We ran DFT (r2SCAN) on Au3MgPd3 (10-11) in P6_3/m, #176 (7.6 Å film) and found that its γ_surf is 1.45 J m-2.
When HfPd4Pt3 (010) in Immm, #71 (4.0 Å film) is calculated with DFT (r2SCAN), the γ_surf is 1.99 J m-2.